compound  symmetry  system  theory  result
Bi₂VSbO₈  I4̄, No. 82  superlattice period 1 + 1  HSE06  density ρ 7.537 g/cm3; ⟨d_NN⟩ 1.904 Å; lattice parameter a 5.240 Å; length of lattice vector c 11.53 Å; mean separation ⟨d⟩ between vanadium and its 4 closest neighbors 1.722 Å; mean separation ⟨d⟩ between antimony and its 4 closest neighbors 1.887 Å
Nb3S  Pm-3n  -  r²SCAN  density ρ 7.995 g/cm3; ⟨d_NN⟩ 2.602 Å; lattice parameter a 5.054 Å; mean separation ⟨d⟩ between sulfur and its 12 closest neighbors 2.825 Å
Ti₂W₄MnCo  P2₁/m, No. 11  superlattice period 2 + 2  PBEsol  density ρ 13.69 g/cm3; ⟨d_NN⟩ 2.603 Å; lattice parameter a 6.065 Å; b-axis length 4.351 Å; length of lattice vector c 8.687 Å; β angle of the conventional unit cell 90.08 °
Mn₂Al₄GaGe  P3̄m1, No. 164  superlattice period 2 + 2  PBEsol  density ρ 5.214 g/cm3; ⟨d_NN⟩ 2.470 Å; lattice parameter a 4.090 Å; length of lattice vector c 15.83 Å; mean separation ⟨d⟩ between germanium and its 3 closest neighbors 2.362 Å; mean separation ⟨d⟩ between gallium and its 3 closest neighbors 2.362 Å